PdAg2Cu3Sn6 (P3m1)
functional: HSE
remark: doubtful: it includes the strain energy of another functional's geometry
E<sub>f</sub>: -0.1 eV/atom

BaPtTeS<sub>6</sub> (P312)
functional: GGA-PBEsol
compression modulus: 49 GPa

Pb<sub>2</sub>MgZn<sub>3</sub>S<sub>6</sub> (Pm)
functional: PET-OMat-S (machine-learned potential)
remark: without LO-TO splitting
highest optical phonon frequency at Γ: 350 1/cm

KLaTi<sub>2</sub>O<sub>6</sub> (Fm-3m)
functional: PBEsol+U
volume: 12 Å³/atom

Sc<sub>2</sub>Hg<sub>3</sub>Sb<sub>4</sub> (P-43m), +1.2% axial strain in the [110] direction
functional: r²SCAN
theoretical minimum direct energy gap: 0.704 eV

NbHf2SiC4 (P3m1)
functional: HSE
density of states within about 0.2 eV of the Fermi energy: 0.372 states/eV per atom

In<sub>2</sub>NiAu<sub>3</sub>Sn<sub>3</sub> (P3m1)
functional: r2SCAN+rVV10
density of states within about 0.2 eV of the Fermi energy: 0.440 states/eV per atom

Au<sub>8</sub>Pb<sub>2</sub>Sb (C2/m)
functional: r²SCAN
volume: 21 Å³/atom

PtMoSe<sub>4</sub> (C2/m)
functional: rVV10
compression modulus: 50 GPa

LuCoGa<sub>5</sub> (P4/mmm), -0.8% axial strain in the [110] direction
functional: MACE-MPA-0 (machine-learned potential)
volume: 17 Å³/atom

Zn<sub>2</sub>SnPbAs<sub>2</sub>Sb<sub>2</sub> (Fmm2)
functional: HSE
remark: doubtful: it includes the strain energy of another functional's geometry
ΔE relative to the C2 configuration: 2.391 meV atom⁻¹

Cs<sub>2</sub>SnClBr<sub>5</sub> (I4mm)
functional: GGA-PBEsol
E<sub>f</sub>: -1.4 eV/atom

SnC8Si3 (P3m1)
functional: GFN1-xTB (tight binding)
volume: 9 Å³/atom

Mn<sub>3</sub>FeCo<sub>2</sub>Ni<sub>6</sub> (Pmm2), (001) biaxial strain, ε = -2%
functional: HISS
theoretical E<sub>g</sub>: 0.0 eV

La2RhPt3Sn4 (P-4m2), at 2 GPa
functional: r²SCAN
volume: 22 Å³/atom

In<sub>3</sub>B<sub>2</sub>PAs<sub>4</sub> (Imm2)
functional: MACE-MPA-0 (machine-learned potential)
isotropic shear modulus μ (Hill approximation): 17.45 GPa
E<sub>VRH</sub>: 48.17 GPa
ν (Hill average): 0.380
estimated Vickers hardness (empirical correlation): 2.635 GPa
longitudinal wave velocity of the polycrystalline aggregate: 4.144 km s⁻¹
transverse sound velocity v<sub>t</sub> of the polycrystalline aggregate: 1.824 km s⁻¹